DFT results

When Mo2B(101) [I4/mcm] grown on Ba4As2O(110) [I4/mmm] is calculated with r²SCAN+rVV10, the minimum distance across the interface d_min is 2.03 Å and the dipole-induced potential shift at the interface is 2.72 eV.